DFT results

Na<sub>8</sub>IrPtO<sub>8</sub> (#83), +3.6% uniaxial deformation along [110] / PBEsol / elastic strain energy: 3.301 meV atom⁻¹ / axial stress under uniaxial loading (tensile positive): 1.968 GPa
W2MoVS8 (Pmm2) / PBE+D3(BJ) / atomic volume: 17.1 Å³/atom
PtCoSi (F-43m) / rSCAN / density of states within about 0.2 eV of the Fermi energy: 0.435 states/eV per atom / average band velocity magnitude at E<sub>F</sub>: 6.645 10⁵ m/s
In<sub>4</sub>S<sub>3</sub>Se<sub>3</sub> (#155) / r2SCAN / min. optical phonon freq. at Γ (imag. as negative): 53.62 1/cm
SnBiSbTe<sub>4</sub>, ultrathin sheet, ΔL/L<sub>0</sub> = +3% along the in-plane direction orthogonal to a shortest lattice vector, other dimensions clamped / PET-OMat-S (machine-learned potential) / elastic strain energy: 3.837 meV atom⁻¹ / 2D uniaxial stress σ (positive in tension): 1.688 N/m
Ni2In-type Rb<sub>2</sub>S / HSE06@PBE / calculated energy gap: 3.17 eV
MgCdS<sub>2</sub> (#166), under an applied pressure of 12 GPa / PBE+D3(BJ) / atomic volume: 16.5 Å³/atom
Zr<sub>3</sub>Sc (#221), applied [110]–[001] shear of +3.38% / PBEsol / DOS at E<sub>F</sub>: 1.590 states/eV per atom